With rVV10, we obtain for Pt3SeS3Te2 in P3m1, trigonal (-1.2% (0001) biaxial strain) an atomic volume of 21.5 A^3/atom. Calculations on stannite-type AZTS (+1% (001) biaxial strain) with BEEF-vdW yield an atomic volume of 24.3 A^3/atom. With rVV10, we obtain for AlCoRhNi in Pmmm, orthorhombic a net magnetic moment μ of 0.55 Bohr magnetons per atom. Calculations on Sb4Se2S in R-3m (at 1.5 GPa) with r2SCAN+D3(BJ) yield a lattice constant a of 4.060 Å, a density ρ of 6.037 g/cm3, an avg. NN distance r_NN of 2.819 Å and a Sb-site bond distance averaged over the first neighbor shell of 2.838 Å. With vdW-DF2, we obtain for SrCu in R-3m, rhombohedral a mean density of states in a window of roughly ±0.2 eV centred on E_F of 0.496 states/eV per atom. Calculations on cubic antiperovskite Sr3SiO in Pm-3m with DFT-LDA (remark: without LO-TO splitting) yield a top zone-centre optical mode of 306 cm^-1. Calculations on WPtAg in P4/nmm, tetragonal (+2.4% (001) biaxial strain) with r2SCAN meta-GGA yield a calculated band-gap energy of 0.00 eV. With r2SCAN meta-GGA, we obtain for Zn8S5Te3 in P3m1, trigonal a lattice constant a of 4.007 Å, a cell parameter along the c axis of 26.26 Å, a density ρ of 4.850 g/cm3 and an avg. NN distance r_NN of 2.411 Å.